Simulation summary

- W3Tc7CoSi5 in R3m: r2SCAN magnetic moment 0.03 Bohr magnetons per atom
- Ba$_{2}$Sc$_{5}$Pt$_{4}$Sb$_{5}$S$_{2}$ in I-4m2, No. 119: r2SCAN magnetic moment 0.00 Bohr magnetons per atom
- Li2ZnSiTe2Se2 in Pc: r2SCAN+rVV10 magnetic moment 0.00 Bohr magnetons per atom
- Fe$_{3}$Co$_{4}$Zn in R-3m, No. 166: r2SCAN magnetic moment 1.83 Bohr magnetons per atom
- Ni$_{7}$Zn$_{6}$Ge$_{2}$ in R-3m, No. 166: r2SCAN (remark: the magnetic order is undecided) magnetic moment 0.07 Bohr magnetons per atom
- ReAu$_{5}$Bi$_{3}$Sb$_{9}$ in P-3, No. 147: r2SCAN magnetic moment 0.00 Bohr magnetons per atom
- Mg$_{2}$AlNbO$_{6}$ in R3, No. 146: LDA magnetic moment 0.00 Bohr magnetons per atom
- Na$_{3}$AgMg$_{4}$(PO$_{4}$)$_{4}$·4H$_{2}$O in P1, No. 1: HSE06 magnetic moment 0.00 Bohr magnetons per atom
- Ni3Pt2Ga10 in I4/mmm: r2SCAN magnetic moment 0.00 Bohr magnetons per atom
- SrTaO$_{3}$ in I4/mcm, No. 140: r2SCAN magnetic moment 0.00 Bohr magnetons per atom
- TmWN$_{3}$ in C2/c, No. 15: r2SCAN (remark: 4f moments left out) magnetic moment 0.00 Bohr magnetons per atom
- La$_{2}$SnO in P4/nmm, No. 129: r2SCAN magnetic moment 0.00 Bohr magnetons per atom
- Yb$_{6}$Ni$_{16}$Si$_{7}$ in Fm-3m, No. 225: r2SCAN (remark: the magnetic order is undecided) magnetic moment 0.00 Bohr magnetons per atom
- TlYS2 in R-3m: r2SCAN+rVV10 magnetic moment 0.00 Bohr magnetons per atom
- Ba$_{4}$Y$_{2}$Au$_{2}$ThO$_{8}$ in C2/m, No. 12: r2SCAN magnetic moment 0.00 Bohr magnetons per atom
- Ag$_{4}$Mg$_{14}$InSbTe$_{20}$ in I-4, No. 82: r2SCAN+rVV10 magnetic moment 0.00 Bohr magnetons per atom